Computed values

tetragonal Pt<sub>6</sub>AgZn (space group P4/mmm) by r²SCAN => field gradient Vzz (Ag) 0.17 ×10²¹ V/m²
tetragonal SrBe<sub>2</sub>N<sub>2</sub> (space group I4/mcm), O substitutional on N (O<sub>N</sub>), under the most favorable growth conditions for the defect by r2SCAN with HSE06 band edges (remark: further charges may be stable) => formation energy with Fermi level at valence band top (charge 0) 1.08 eV
triclinic Dy<sub>2</sub>Zn(SO<sub>4</sub>)<sub>2</sub>(TeO<sub>3</sub>)<sub>2</sub> (space group P-1), at T = 300 K by r²SCAN => four phonon percent of heat carrying phonons scattering 7, tunnelling percent of conductivity 13
amorphous Nb<sub>2</sub>O<sub>5</sub>/ML WSe<sub>2</sub> by r2SCAN with hybrid band edges (remark: a learned potential made the glass; this method failed its lab check) => electron barrier -0.69 eV
monoclinic Ca<sub>4</sub>IrPt (space group C2/c) by r²SCAN => field gradient Vzz (Ir) -30.4 ×10²¹ V/m², field gradient's asymmetry (Ir) 0.21, quadrupole coupling size (Ir) 600 MHz, highest NQR line (Ir) 302 MHz, field gradient Vzz (Pt) 9.36 ×10²¹ V/m², field gradient's asymmetry (Pt) 0.78
α-CdP<sub>2</sub>(100) with an orthorhombic InPO<sub>4</sub>(011) overlayer by r2SCAN+rVV10 => work of separation 0.77 J/m², interface dipole 1.91 eV
rhombohedral Ti<sub>2</sub>V<sub>11</sub> (space group R-3m) by r2SCAN with spin–orbit coupling => magnetic anisotropy constant 0.017 MJ/m³, magnetic anisotropy energy 0.0050 meV per magnetic atom
AgZn2GaSe4 (space group Pm) by GW (G₀W₀@HSE06) => calculated least direct gap 1.13 eV